Simulation summary

the Bi1 La3 Se2(101̄0) surface (space group #164) (15.2 Å film) was studied in r²SCAN, where its average nearest-neighbor distance equals 3.028 Å, its slab thickness d between the centres of the outermost atoms equals 13.77 Å and its shortest interatomic contact equals 2.895 Å.
The neutral V_Ni defect in Fe3 Ni2 Pd2 Pt1 (space group #8) (32-atom cell) was studied in mBEEF, where its mean density of states in a window of roughly ±0.4 eV centred on E_F equals 0.657 states/eV per atom, its DOS spin polarization near E_F equals -57.54 %, its M_tot per cell equals 46.19 μB and its maximum site-projected spin moment equals 3.279 μB.